Calculated properties

crystal, case, method, remark, result
a-InZnO (In:Zn = 1:2), "In atom (bonded to 6 O at 2.11 to 2.27 Å) (the lower in coupling of 2 such), undefected host, quenched structure no. 3", HSE06 on r2SCAN geometries, "such values missed their lab check, which had only other elements; a learned potential made the glass; the sign means little, as η is near 1", quadrupole coupling constant C_Q of ¹¹⁵In 65 MHz
a-InZnO (In:Zn = 2:1), "In atom (bonded to 5 O; to 6 O without the defect; 2.47 Å from the defect) at interstitial H (charge -1; as a hydroxyl; nearest metals In at 2.4 Å, In at 2.5 Å, In at 2.6 Å, Zn at 2.6 Å and In at 2.9 Å)", HSE06 on r2SCAN geometries, "such values missed their lab check, which had only other elements; a learned potential made the glass; the structure isn't a minimum in HSE06; it may ionize in a larger cell; metals trap two of the electrons, and in HSE06 such forms are almost never as stable as charge +1; includes a lasting rearrangement of the glass", quadrupole coupling constant C_Q of ¹¹⁵In 225 MHz
glassy In2O3, "In atom (bonded to 6 O at 2.10 to 2.32 Å), undefected host, quenched structure no. 5", HSE06 on r2SCAN geometries, "such values missed their lab check, which had only other elements; a learned potential made the glass", quadrupole coupling constant C_Q of ¹¹⁵In -139 MHz
amorphous In-Ga-Zn-O (In:Ga:Zn = 1:1:2), "In atom (bonded to 6 O at 2.11 to 2.30 Å), undefected host, quenched structure no. 7", HSE06 on r2SCAN geometries, "such values missed their lab check, which had only other elements; a learned potential made the glass; the sign means little, as η is near 1", quadrupole coupling constant C_Q of ¹¹⁵In 104 MHz
amorphous In-Ga-Zn-O (In:Ga:Zn = 2:1:3), "In atom (bonded to 5 O; 2.96 Å from the defect) at an O vacancy with one H 3.7 Å away (charge +1; as H on metal; the missing O was bonded to 3 In and 2 Zn; the metals nearest to the vacant site are Zn at 2.2 Å, In at 2.2 Å, In at 2.3 Å, In at 2.5 Å and Zn at 2.5 Å)", HSE06 on r2SCAN geometries, "such values missed their lab check, which had only other elements; a learned potential made the glass", quadrupole coupling constant C_Q of ¹¹⁵In 156 MHz
low-density a-InGaZnO4 model with ρ = 4.75 g·cm⁻³, "In atom (bonded to 5 O; 2.48 Å from the defect) at interstitial H (charge -1; as a hydroxyl; nearest metals In at 2.5 Å, Zn at 2.7 Å, Zn at 2.7 Å, In at 3.6 Å and Ga at 3.6 Å)", r2SCAN meta-GGA, "such values missed their lab check, which had only other elements; a learned potential made the glass; metals trap two of the electrons, and in HSE06 such forms are almost never as stable as charge +1", quadrupole coupling constant C_Q of ¹¹⁵In 166 MHz; η (EFG) 0.23
amorphous In-Ga-Zn-O (In:Ga:Zn = 4:1:1), "In atom (bonded to 5 O and 1 H; to 6 O without the defect; 1.92 Å from the defect) at interstitial H (charge -1; as H on metal; nearest metals Zn at 1.7 Å, In at 1.9 Å, In at 3.1 Å, Zn at 3.2 Å and In at 3.2 Å)", LAK on r2SCAN geometries, "such values missed their lab check, which had only other elements; a learned potential made the glass; usually not the lowest form at this charge", quadrupole coupling constant C_Q of ¹¹⁵In -187 MHz
a-InZnO (In:Zn = 1:1), "In atom (bonded to 6 O; 3.61 Å from the defect) at interstitial H (charge -1; as a hydroxyl; nearest metals Zn at 2.5 Å, Zn at 2.7 Å, In at 2.8 Å, In at 2.8 Å and In at 3.0 Å)", r2SCAN meta-GGA, "such values missed their lab check, which had only other elements; a learned potential made the glass; it may ionize in a larger cell; metals trap two of the electrons, and in HSE06 such forms are almost never as stable as charge +1", quadrupole coupling constant C_Q of ¹¹⁵In 211 MHz; η (EFG) 0.59
a-InGaO (In:Ga = 2:1), "In atom (bonded to 6 O at 2.06 to 2.65 Å), undefected host, quenched structure no. 8", HSE06 on r2SCAN geometries, "such values missed their lab check, which had only other elements; a learned potential made the glass; the sign means little, as η is near 1", quadrupole coupling constant C_Q of ¹¹⁵In 229 MHz
amorphous In-Ga-Zn-O (In:Ga:Zn = 3:2:1), "In atom (bonded to 6 O at 2.04 to 2.35 Å) (the higher in coupling of 2 such), undefected host, quenched structure no. 5", r2SCAN meta-GGA, "such values missed their lab check, which had only other elements; a learned potential made the glass", quadrupole coupling constant C_Q of ¹¹⁵In 281 MHz; η (EFG) 0.88
amorphous In-Ga-Zn-O (In:Ga:Zn = 5:1:3), "In atom (bonded to 6 O; 3.64 Å from the defect) at an O vacancy with one H 3.7 Å away (charge +1; as H on metal; the missing O was bonded to 3 In and 1 Zn; the metals nearest to the vacant site are Zn at 1.6 Å, In at 2.1 Å, In at 2.6 Å, Zn at 3.0 Å and In at 3.0 Å)", HSE06 on r2SCAN geometries, "such values missed their lab check, which had only other elements; a learned potential made the glass", quadrupole coupling constant C_Q of ¹¹⁵In 217 MHz
a-InZnO (In:Zn = 5:1), "In atom (bonded to 4 O and 1 H; to 5 O without the defect; 2.00 Å from the defect) at an O vacancy holding one H (charge +1; as H on metal; the missing O was bonded to 2 In and 1 Zn; nearest metals Zn at 1.9 Å, In at 2.2 Å, In at 2.5 Å, Zn at 3.2 Å and In at 3.2 Å)", HSE06 on r2SCAN geometries, "such values missed their lab check, which had only other elements; a learned potential made the glass", quadrupole coupling constant C_Q of ¹¹⁵In -213 MHz
a-InGaO (In:Ga = 3:1), "In atom (bonded to 5 O; to 6 O without the defect; 2.59 Å from the defect) at an O vacancy with one H 3.6 Å away (charge -1; as H on metal; the missing O was bonded to 3 In and 1 Ga; the metals nearest to the vacant site are Ga at 1.3 Å, In at 1.7 Å, In at 2.6 Å, In at 2.6 Å and In at 3.7 Å)", r2SCAN meta-GGA, "such values missed their lab check, which had only other elements; a learned potential made the glass; metals trap two of the electrons, and in HSE06 such forms are almost never as stable as charge +1", quadrupole coupling constant C_Q of ¹¹⁵In -149 MHz; η (EFG) 0.85
a-InGaO (In:Ga = 1:2), "In atom (bonded to 5 O and 1 H; to 6 O without the defect; 1.94 Å from the defect) at an O vacancy holding one H (charge +1; as H on metal; the missing O was bonded to 1 In and 2 Ga; nearest metals Ga at 1.7 Å, In at 2.0 Å, Ga at 2.6 Å, Ga at 3.3 Å and In at 3.4 Å)", HSE06 on r2SCAN geometries, "such values missed their lab check, which had only other elements; a learned potential made the glass", quadrupole coupling constant C_Q of ¹¹⁵In -323 MHz
amorphous In-Ga oxide (In:Ga = 1:1), "In atom (neighbours O at 2.15, 2.15, 2.16, 2.26, 2.30 and 2.37 Å; nearest metal Ga at 3.04 Å; 3.56 Å from the defect) at interstitial H (charge +1; as a hydroxyl; nearest metals Ga at 2.4 Å, Ga at 2.4 Å, In at 2.8 Å, In at 2.9 Å and Ga at 3.0 Å)", HSE06 on r2SCAN geometries, "such values missed their lab check, which had only other elements; a learned potential made the glass; includes a lasting rearrangement of the glass", quadrupole coupling constant C_Q of ¹¹⁵In 138 MHz; η (EFG) 0.82
amorphous In-Ga-Zn oxide (In:Ga:Zn = 2:1:2), "In atom (bonded to 5 O at 2.05 to 2.36 Å), defect-free, quenched sample 5", r2SCAN meta-GGA, "such values missed their lab check, which had only other elements; a learned potential made the glass", quadrupole coupling constant C_Q of ¹¹⁵In 201 MHz; η (EFG) 0.50
amorphous In-Ga-Zn-O (In:Ga:Zn = 2:3:1), "In atom (with a share of the trapped electrons; neighbours O at 2.21, 2.26, 2.50 and 2.52 Å; nearest metal In at 2.91 Å; 2.82 Å from the defect) at interstitial H (charge -1; as a hydroxyl; nearest metals Ga at 2.3 Å, Ga at 2.3 Å, Ga at 2.7 Å, In at 2.8 Å and In at 2.9 Å)", HSE06 on r2SCAN geometries, "such values missed their lab check, which had only other elements; a learned potential made the glass; metals trap two of the electrons, and in HSE06 such forms are almost never as stable as charge +1", quadrupole coupling constant C_Q of ¹¹⁵In -349 MHz; η (EFG) 0.14
amorphous In-Ga-Zn-O (In:Ga:Zn = 1:4:1), "In atom (bonded to 5 O; 3.36 Å from the defect) at interstitial H (charge -1; as a hydroxyl; nearest metals Zn at 2.4 Å, Ga at 2.5 Å, Zn at 2.6 Å, Ga at 2.6 Å and In at 3.1 Å)", r2SCAN meta-GGA, "such values missed their lab check, which had only other elements; a learned potential made the glass; metals trap two of the electrons, and in HSE06 such forms are almost never as stable as charge +1; includes a lasting rearrangement of the glass", quadrupole coupling constant C_Q of ¹¹⁵In -183 MHz; η (EFG) 0.64
amorphous In-Ga-Zn-O (In:Ga:Zn = 5:1:6), "In atom (bonded to 4 O and 1 H; to 5 O without the defect; 2.02 Å from the defect) at interstitial H (charge -1; as H on metal; nearest metals Zn at 1.6 Å, In at 2.0 Å, In at 3.3 Å, In at 3.3 Å and Zn at 3.4 Å)", HSE06 on r2SCAN geometries, "such values missed their lab check, which had only other elements; a learned potential made the glass; usually not the lowest form at this charge", quadrupole coupling constant C_Q of ¹¹⁵In 293 MHz
amorphous In-Ga-Zn oxide (In:Ga:Zn = 3:1:1), "In atom (neighbours O at 2.04, 2.16, 2.39 and 2.51 Å; H at 1.73 Å; nearest metal In at 3.19 Å; 1.73 Å from the defect) at an O vacancy holding one H (charge -1; as H on metal; the missing O was bonded to 2 In and 1 Ga; nearest metals In at 2.0 Å, Ga at 2.2 Å, In at 2.3 Å, In at 3.4 Å and Ga at 3.6 Å)", r2SCAN meta-GGA, "such values missed their lab check, which had only other elements; a learned potential made the glass; metals trap two of the electrons, and in HSE06 such forms are almost never as stable as charge +1", quadrupole coupling constant C_Q of ¹¹⁵In 439 MHz; η (EFG) 0.89
amorphous In-Ga-Zn-O (In:Ga:Zn = 1:2:1), "In atom (bonded to 5 O; 3.81 Å from the defect) at an O vacancy holding one H (charge +1; as H on metal; the missing O was bonded to 2 Ga and 1 Zn; nearest metals Ga at 1.7 Å, Zn at 2.2 Å, Ga at 2.9 Å, Ga at 3.0 Å and Zn at 3.3 Å)", r2SCAN meta-GGA, "such values missed their lab check, which had only other elements; a learned potential made the glass; includes a lasting rearrangement of the glass", quadrupole coupling constant C_Q of ¹¹⁵In 89 MHz; η (EFG) 0.67
a-InZnO (In:Zn = 1:3), "In atom (bonded to 4 O; to 5 O without the defect; 3.31 Å from the defect) at interstitial H (charge +1; as a hydroxyl; nearest metals Zn at 2.3 Å, Zn at 2.4 Å, Zn at 2.5 Å, Zn at 2.8 Å and In at 3.3 Å)", HSE06 on r2SCAN geometries, "such values missed their lab check, which had only other elements; a learned potential made the glass; includes a lasting rearrangement of the glass", quadrupole coupling constant C_Q of ¹¹⁵In -257 MHz